Simulation summary

formula  case  functional  remark  +3/+2 CTL relative to the GaAs VBM [eV]  +1/0 CTL relative to the GaAs VBM [eV]  0/-1 CTL relative to the GaAs VBM [eV]
an As vacancy near the interface of HfO2 on Ga-terminated GaAs(001)  7.6 Å into the GaAs from interface 1, the upper cation-terminated (001) face of GaAs against HfO2, at a site bonded to 4 Ga  HISS  one site in one model; a metastable level in HSE06; the same calculation in HSE06 missed its lab check  0.18  0.93  0.87